Calculated properties

Q: What does DFT-PBEsol give for trigonal Cd2PI [P3m1, #156]?
A: The lowest zone-center optical phonon frequency (negative if imaginary) is 29.83 cm⁻¹.